Computed values

SiCl$_2$I$_2$(ads) on NiSi$_2$(111) with Si termination / rev-vdW-DF2 (remark: this method missed its lab check on binding energies) / Gibbs adsorption energy within the harmonic approximation at 200 °C and 10 Pa: 0.75 eV / Gibbs adsorption energy within the harmonic approximation at 300 °C and 10 Pa: 1.01 eV / Gibbs adsorption energy within the harmonic approximation at 400 °C and 10 Pa: 1.27 eV
AlBrCl$_2$ adsorbed on the Al/Sc-terminated Al$_3$Sc(111) surface / optB88-vdW//rev-vdW-DF2 (remark: the same calculation in rev-vdW-DF2 missed its lab check on binding energies) / Gibbs adsorption energy within the harmonic approximation at 200 °C and 10 Pa: -0.73 eV / Gibbs adsorption energy within the harmonic approximation at 300 °C and 10 Pa: -0.48 eV / Gibbs adsorption energy within the harmonic approximation at 400 °C and 10 Pa: -0.24 eV